DFT results

compound  space group  case  method  result
CuGa2AsTe2  I-4m2  -  HSE06 hybrid DFT  phonon thermal conductivity along a at room temperature from the BTE with HSE06 force constants 13.80 W m⁻¹ K⁻¹; κ_L along b at room temperature (BTE, HSE06) 13.80 W m⁻¹ K⁻¹; κ_L along c at room temperature (HSE06, phonon BTE) 7.54 W m⁻¹ K⁻¹; MFP below which phonons contribute 50% of κ_lat at room temperature (HSE06, BTE) 105.9 nm; isotropic average of κ_l at room temperature in the absence of isotopic disorder (HSE06 Boltzmann transport calculation) 12.04 W m⁻¹ K⁻¹; τ_4ph⁻¹/τ_tot⁻¹ for heat-carrying phonons at room temperature (HSE06, Boltzmann equation) 14.7 %
popovite (Cu5O2(AsO4)2)  -  -  Boltzmann equation in r²SCAN+U  relative contribution of phonon coherences to the lattice thermal conductivity at room temperature (BTE, r2SCAN+U) 18.00 %; r2SCAN+U BTE mode-averaged phonon linewidth normalized by frequency at room temperature 4.00 %
SrCr2O4  Pmmn  (201) surface  r2SCAN meta-GGA  ionization potential 3.78 eV
GeTe2  #164  -  r2SCAN meta-GGA  photon-energy span of the hyperbolic band 0.00 eV; C* (CIE L*C*h) 9; L* colour parameter 90; red–green coordinate a* 7; CIE 1976 colour parameter b* 6; lowest principal plasma energy 7.84 eV
BaMg3Hg2  #12  -  r2SCAN meta-GGA  unscreened plasma frequency ω_p from the r²SCAN functional 3.43 eV; electrical resistivity of a square nanowire 8 nm wide at room temperature (r2SCAN) 38.5 μΩ cm; ρ_ph(77 K) from Ziman's formula with r2SCAN 9.80 μΩ cm; electron transport lifetime τ_tr at room temperature (Drude model, r2SCAN) 8.8 fs; temperature coefficient of the phonon-limited resistivity at room temperature in r2SCAN 0.347 % per K; ratio of the resistivity along the least conductive direction to that along the most conductive 2.39
β-NaFeO2-type MgSiN2  -  -  PBEsol, of the electrons alone, at long wavelengths  refractive index (RI) 2.102; birefringence 0.032
In2HfS3  #11  -  HSE06 hybrid DFT  calculated energy band gap 0.25 eV
Ca7LaN3  #156  -  r2SCAN meta-GGA  photon-energy span of the hyperbolic band 0.00 eV; C* (CIE L*C*h) 13; L* colour parameter 54; red–green coordinate a* 7; CIE 1976 colour parameter b* 11; lowest principal plasma energy 1.19 eV
TlScS2  #194  -  r2SCAN meta-GGA  elastic shear modulus 31 GPa; tensile modulus 79 GPa
Mn13Fe3  #38  -  r2SCAN meta-GGA  ΔH_f 0.04 eV/atom
Cs2PaF6  #164  -  r²SCAN+rVV10  ΔH_f -3.72 eV/atom
BaB2S4  #9  -  Boltzmann equation in r²SCAN  proportion of κ_L due to wave-like phonon tunnelling at room temperature (Boltzmann equation, r2SCAN) 8.59 %; anisotropy factor κ_lat(max)/κ_lat(min) at room temperature from the BTE with the r2SCAN meta-GGA 3.20; lattice contribution to the thermal conductivity along the least conducting axis at room temperature, calculated by solving the BTE with the r²SCAN functional 0.83 W m⁻¹ K⁻¹; mean phonon Γ/ω at room temperature (r2SCAN BTE) 2.53 %; Tr(κ_L)/3 (r2SCAN, T = 300 K) 1.5 W m⁻¹ K⁻¹